DFT results

crystal; symmetry; case; theory; remark; conduction-band effective mass [m₀]
Ti2GeO6; C222; -; rSCAN; doubtful; 1.65
SnCsICl₂; P4/mmm; -; revTPSS; -; 0.09
WSSe; P-3m1; sheet, 3 layers; PBE+D3(BJ); -; 0.56
Al2Ga2PSb3; Amm2; -; LDA; doubtful: the gap is so narrow that the bands may be inverted; 0.14
InGa3N4; Cm; -; GGA-PBEsol; -; 0.12
Cd2In3GaS8; C2; -; r2SCAN+D3(BJ); -; 0.22
Ga₃BP₄; P4̄3m; -; GGA-PBEsol; -; 0.28
alpha-platinum dioxide; P3̄m1; freestanding sheet, 3 monolayers; r²SCAN; -; 0.97
ZrHfSiGeO₈; I4̄m2; -; GGA-PBE; doubtful; 1.60
PtSnS₂Se₂; Pm; -; PBE+D3(BJ); doubtful: the gap is so narrow that the bands may be inverted; 0.66
W2Se3S; Cm; sheet, 2 layers; rev-vdW-DF2; -; 0.62
SnGeSi₆O₁₆; C2; -; GGA-PBEsol; -; 0.86
Bi₂ScSbTe₆; Cm; -; WC; doubtful: differences from other cells or methods may come from unequal k-meshes, smearings or other settings; 0.17
Al₂Ga₂InAs₅; Imm2; -; LDA; -; 0.05
Pb₂GeSiO₈; C2/m; -; LDA; doubtful: the gap is so narrow that the bands may be inverted; 0.27
MoW₃S₂O₆; Cm; -; PBE+D3(BJ); -; 0.75